Simulation summary

r2SCAN meta-GGA run on Ag4HgGe2S7 in Cc, #9 finished: rate of change of the band gap with pressure = 42.5 meV/GPa, theoretical dE_g/d ln V = -2.14 eV, theoretical change in the smallest direct energy gap per unit volumetric strain = -2.90 eV, bulk modulus under hydrostatic loading = 50.2 GPa
r2SCAN meta-GGA run on BaSc2O(BO3)2 in R32 finished: rate of change of the band gap with pressure = 32.1 meV/GPa, theoretical dE_g/d ln V = -2.44 eV, theoretical change in the smallest direct energy gap per unit volumetric strain = -2.44 eV, bulk modulus under hydrostatic loading = 76.0 GPa
r²SCAN+U run on Ba4CoRe2O12 in R-3m, #166 finished: rate of change of the band gap with pressure = -25.3 meV/GPa, theoretical dE_g/d ln V = 2.72 eV, theoretical change in the smallest direct energy gap per unit volumetric strain = 2.36 eV, logarithmic volume derivative of the magnetic moment = -0.06, bulk modulus under hydrostatic loading = 107 GPa
r2SCAN meta-GGA run on BaCaV2O7 in Pnma finished: rate of change of the band gap with pressure = 2.1 meV/GPa, theoretical dE_g/d ln V = -0.11 eV, theoretical change in the smallest direct energy gap per unit volumetric strain = -0.24 eV, bulk modulus under hydrostatic loading = 54.0 GPa
r2SCAN meta-GGA run on MnAl2SeS3 in P1 finished: rate of change of the band gap with pressure = -48.4 meV/GPa, theoretical dE_g/d ln V = 2.10 eV, theoretical change in the smallest direct energy gap per unit volumetric strain = 2.79 eV, logarithmic volume derivative of the magnetic moment = 0.04, bulk modulus under hydrostatic loading = 43.3 GPa
r2SCAN meta-GGA run on Ag2TiF7 in C2/c, #15 finished: rate of change of the band gap with pressure = -2.5 meV/GPa, theoretical dE_g/d ln V = 0.10 eV, theoretical change in the smallest direct energy gap per unit volumetric strain = 1.17 eV, logarithmic volume derivative of the magnetic moment = 0.16, bulk modulus under hydrostatic loading = 41.9 GPa
r2SCAN meta-GGA run on Ca2IrO4 in Pbca, #61 finished: rate of change of the band gap with pressure = -13.7 meV/GPa, theoretical dE_g/d ln V = 1.88 eV, theoretical change in the smallest direct energy gap per unit volumetric strain = 1.58 eV, logarithmic volume derivative of the magnetic moment = 1.47, bulk modulus under hydrostatic loading = 137 GPa
r2SCAN meta-GGA run on TiVRhAl in F-43m, #216 finished: rate of change of the band gap with pressure = -7.4 meV/GPa, theoretical dE_g/d ln V = 1.28 eV, theoretical change in the smallest direct energy gap per unit volumetric strain = -0.76 eV, logarithmic volume derivative of the magnetic moment = 0.30, bulk modulus under hydrostatic loading = 173 GPa
r2SCAN meta-GGA run on NbVCo2Ge2 in Pm, #6 finished: rate of change of the band gap with pressure = 1.7 meV/GPa, theoretical dE_g/d ln V = -0.34 eV, theoretical change in the smallest direct energy gap per unit volumetric strain = -0.31 eV, bulk modulus under hydrostatic loading = 193 GPa
r²SCAN+rVV10 run on AgRuF7 in P21/c finished: rate of change of the band gap with pressure = -4.6 meV/GPa, theoretical dE_g/d ln V = 0.11 eV, theoretical change in the smallest direct energy gap per unit volumetric strain = 0.04 eV, logarithmic volume derivative of the magnetic moment = 0.01, bulk modulus under hydrostatic loading = 24.5 GPa
r2SCAN meta-GGA run on RbK2AgO2 in Pnnm, #58 finished: rate of change of the band gap with pressure = 128 meV/GPa, theoretical dE_g/d ln V = -3.09 eV, theoretical change in the smallest direct energy gap per unit volumetric strain = -3.68 eV, bulk modulus under hydrostatic loading = 24.1 GPa
r2SCAN meta-GGA run on Sm3CuSiS7 in P63, #173 (remark: 4f levels left out) finished: rate of change of the band gap with pressure = -15.1 meV/GPa, theoretical dE_g/d ln V = 1.12 eV, theoretical change in the smallest direct energy gap per unit volumetric strain = 0.53 eV, bulk modulus under hydrostatic loading = 74.0 GPa